1. Al3PSb2 (Imm2), +4.5% equibiaxial strain in (001): r2SCAN meta-GGA a-axis lattice constant 4.386 angstrom, cell parameter along the b axis 13.17 angstrom, length of lattice vector c 5.665 angstrom, volumetric mass density 3.607 g/cm3, mean distance to the closest neighbouring atom 2.515 angstrom, min. Sb–1NN distance 2.679 angstrom
2. ScZnGaSi (Pmmm): mBEEF density of electronic states g(E) within roughly 0.2 eV on either side of the Fermi level 0.381 states/eV per atom, Fermi velocity averaged over the Fermi surface 6.881 10⁵ m/s